DFT results

Q: What does r²SCAN+rVV10 give for a film of cubic CdS(110) on α-Mg3Sb2(01-11), fit 3?
A: The work of separation W_sep is 0.282 J/m^2, the shortest distance across the interface is 2.46 Å and the dipole-induced potential shift at the interface is 0.0815 eV.

Q: What does r²SCAN+rVV10 give for a film of orthorhombic InI(111) on tetragonal AgInS2(110)?
A: The work of separation W_sep is 0.519 J/m^2, the shortest distance across the interface is 2.85 Å and the dipole-induced potential shift at the interface is -0.590 eV.

Q: What does r²SCAN+rVV10 give for a film of C49 ZrSi2(001) on orthorhombic TiSi(110)?
A: The work of separation W_sep is 2.26 J/m^2, the shortest distance across the interface is 2.34 Å and the contact potential is 0.324 eV.

Task: estimate the r²SCAN+rVV10 result for a film of tetragonal CaO2(001) on tetragonal GeO2(100), fit 2.
Answer: work of separation W_sep 0.380 J/m^2, shortest distance across the interface 2.58 Å and dipole-induced potential shift at the interface -0.0410 eV

Q: What does r²SCAN+rVV10 give for a film of bcc K(111) on enargite-type Cu3PSe4(010) (remark: this method failed a lab check: work of separation)?
A: The work of separation W_sep is 1.30 J/m^2.

Task: estimate the r²SCAN+rVV10 result for a film of cation-ordered rock-salt Li3NbO4(100) on tetragonal Ba2SnO4(001).
Answer: work of separation W_sep 0.949 J/m^2, shortest distance across the interface 1.90 Å and dipole-induced potential shift at the interface 1.49 eV

Q: What does r²SCAN+rVV10 give for Im-3m V(110) on Fm-3m Cu(110), fit 3?
A: The work of separation W_sep is 4.01 J/m^2, the shortest distance across the interface is 2.39 Å and the contact potential is 0.538 eV.

Task: estimate the r²SCAN+rVV10 result for a film of antifluorite Rh2P(100) on rock-salt TbAs(100).
Answer: work of separation W_sep 2.87 J/m^2, shortest distance across the interface 2.41 Å and contact potential 0.773 eV

Task: estimate the r²SCAN+rVV10 result for a film of cubic ZrRu(100) on pyrochlore Bi2Ir2O7(100).
Answer: work of separation W_sep 5.87 J/m^2, shortest distance across the interface 2.01 Å and contact potential -0.137 eV

Q: What does r²SCAN+rVV10 give for a film of hexagonal Zr(0001) on orthorhombic Cu3Sn(100)?
A: The work of separation W_sep is 3.24 J/m^2, the shortest distance across the interface is 2.66 Å and the contact potential is -0.317 eV.

Task: estimate the r²SCAN+rVV10 result for R-3 CaSnF6(01-12) on Fm-3m Xe(110), fit 3.
Answer: work of separation W_sep 0.173 J/m^2, shortest distance across the interface 3.31 Å and dipole-induced potential shift at the interface 0.478 eV

Q: What does r²SCAN+rVV10 give for a film of fcc Al(110) on triclinic Bi4O7(010), fit 3 (remark: this method failed a lab check: work of separation)?
A: The work of separation W_sep is 3.15 J/m^2.

Task: estimate the r²SCAN+rVV10 result for a film of CaCu5-type ThIr5(10-10) on orthorhombic Cr3C2(001).
Answer: work of separation W_sep 4.82 J/m^2, shortest distance across the interface 2.22 Å and contact potential 0.794 eV

Q: What does r²SCAN+rVV10 give for a film of α-SrTa2O6(100) on cubic GaAs(110)?
A: The work of separation W_sep is 0.929 J/m^2, the shortest distance across the interface is 2.02 Å and the dipole-induced potential shift at the interface is -1.72 eV.

Task: estimate the r²SCAN+rVV10 result for R3m GeTe(11-20) on P63/m Ba4Ta2O9(0001).
Answer: work of separation W_sep 0.239 J/m^2, shortest distance across the interface 3.43 Å and dipole-induced potential shift at the interface 0.761 eV

Q: What does r²SCAN+rVV10 give for a film of hexagonal YGa2(0001) on 6H SiC(0001)B (remark: this method failed a lab check: work of separation)?
A: The work of separation W_sep is 4.21 J/m^2.

Q: What does r²SCAN+rVV10 give for a film of cubic LaRh2(111) on tetragonal Zr2Si(001), fit 2?
A: The work of separation W_sep is 3.43 J/m^2, the shortest distance across the interface is 2.33 Å and the contact potential is -1.82 eV.

Q: What does r²SCAN+rVV10 give for a film of cubic LuMg(100) on hexagonal WC(10-11)?
A: The work of separation W_sep is 4.14 J/m^2, the shortest distance across the interface is 2.37 Å and the contact potential is -0.969 eV.

Q: What does r²SCAN+rVV10 give for a film of tetragonal CaHCl(001) on PbFCl-type CaHBr(001)?
A: The work of separation W_sep is 0.375 J/m^2, the shortest distance across the interface is 3.41 Å and the dipole-induced potential shift at the interface is 0.286 eV.

Q: What does r²SCAN+rVV10 give for a film of hexagonal C(0001) on orthorhombic Ag2BaSnSe4(010) (remark: this method failed a lab check: work of separation)?
A: The work of separation W_sep is 0.201 J/m^2.

Task: estimate the r²SCAN+rVV10 result for a film of hexagonal CaP(10-10) on tetragonal BaSrTi2O6(100) [perovskite (110)].
Answer: work of separation W_sep 1.30 J/m^2, shortest distance across the interface 1.67 Å and dipole-induced potential shift at the interface -1.39 eV

Q: What does r²SCAN+rVV10 give for P63mc GaN(10-10) on Pnma Sr2Si(100)?
A: The work of separation W_sep is 1.58 J/m^2, the shortest distance across the interface is 2.48 Å and the dipole-induced potential shift at the interface is 1.72 eV.

Task: estimate the r²SCAN+rVV10 result for a film of tetragonal Ni2B(101) on WC-type MoP(10-10).
Answer: work of separation W_sep 3.55 J/m^2, shortest distance across the interface 1.98 Å and contact potential -0.393 eV

Task: estimate the r²SCAN+rVV10 result for a film of cubic MgAu(111) on pyrite-type RuTe2(111), fit 3 (remark: this method failed a lab check: work of separation).
Answer: work of separation W_sep 1.76 J/m^2